{"formula": "6-atom Bi cluster on bare distorted cubic TaN(100)", "case": "not reacted with the substrate", "xc": "PBEsol", "remark": "the same calculation in r2SCAN+rVV10 missed its lab check; a larger cell may hold a lower, longer shape; a soft, vacancy-free slab, unlike the real crystal", "energy of the heaped or upright form less the flat-lying form [eV]": 0.68}